4H-SiC in P63mc, O on C's site next to Sc on Si's site, 4H polytype, charge -1, Cs symmetry, atom: the defect's O, with 2 Si and 1 Sc as neighbours by HSE06 at r2SCAN's lattice => Einstein frequency along the stiffest axis (all other atoms fixed) 787 cm-1